MgYRh4Sb2 (magnesium yttrium rhodium antimonide) (R-3m), (11-20) slab, 6.7 Å thick film
functional: HSE06 hybrid DFT
remark: doubtful: it includes the strain energy of another functional's geometry
specific surface energy: 1.28 J m⁻²

In2ZrF6 (indium zirconium fluoride) (C2/m), (010) slab, 11.6 Å thick film
functional: BEEF-vdW
remark: doubtful: it includes the strain energy of another functional's geometry
specific surface energy: 0.17 J m⁻²

BeZnSn2As4 (beryllium zinc tin arsenide) (I-4), (100) slab, 5.7 Å thick film
functional: PET-MAD-S 1.6 (machine-learned potential)
specific surface energy: 0.83 J m⁻²

intermetallic MgLa2Cu2 (P4/mbm), (101) slab, 7.0 Å thick film
functional: r2SCAN meta-GGA
specific surface energy: 1.04 J m⁻²

intermetallic Ti2NbPt3 (Imma), (001) slab, 5.9 Å thick film
functional: DFT (PBEsol)
specific surface energy: 2.54 J m⁻²

intermetallic Mg6In2Ga (P-62m), (10-10) slab, 13.9 Å thick film
functional: HSEsol+SOC
remark: doubtful: it includes the strain energy of another functional's geometry
specific surface energy: 0.75 J m⁻²

GaB2P2Sb (P3m1), (11-20) slab, 5.4 Å thick film
functional: HSE06 hybrid DFT
remark: doubtful: it includes the strain energy of another functional's geometry
specific surface energy: 0.99 J m⁻²

Co2Ge (cobalt germanide) (P4/nmm), (001) slab, 17.5 Å thick film
functional: HSE06 hybrid DFT
remark: doubtful: it includes the strain energy of another functional's geometry
specific surface energy: 1.19 J m⁻²

Pd2Au6Al (C2/m), (100) surface, 21.1 Å film
functional: HISS
remark: doubtful: it includes the strain energy of another functional's geometry
specific surface energy: 1.04 J m⁻²

Sc4SnC2Se (P-6m2), (11-20) surface, 8.5 Å film
functional: r2SCAN meta-GGA
specific surface energy: 1.52 J m⁻²

La3Pt3P2 (lanthanum platinum phosphide) (Cmcm), (010) slab, 11.0 Å thick film
functional: rev-vdW-DF2
remark: doubtful: it includes the strain energy of another functional's geometry
specific surface energy: 1.20 J m⁻²

ZnP2 (Pna21), (010) surface, 10.2 Å film
functional: DFT-LDA
remark: doubtful: it includes the strain energy of another functional's geometry
specific surface energy: 1.40 J m⁻²

TaNb2Mo3 (Amm2), (010) surface, 4.8 Å film
functional: r2SCAN meta-GGA
specific surface energy: 3.10 J m⁻²

TiFeP (P-62m), (10-10) surface, 10.2 Å film
functional: DFT (PBEsol)
specific surface energy: 2.94 J m⁻²

Pd3Se2 (R32), (0001) surface, 13.0 Å film
functional: optB88-vdW
remark: doubtful: it includes the strain energy of another functional's geometry
specific surface energy: 1.10 J m⁻²

SrRuRhP2 (I-4m2), (100) surface, 3.9 Å film
functional: DFT-LDA
remark: doubtful: it includes the strain energy of another functional's geometry
specific surface energy: 1.69 J m⁻²